formula & functional & W$_{sep}$ [J m-2] \\
\hline
TiN electrode on a HfO$_{2}$/SiO$_{2}$ bilayer (1.8 nm/0.4 nm) with an oxygen plane containing 3 nitrogen and a contact plane containing 1 platinum and 3 ruthenium & DFT-PBE & 5.55 \\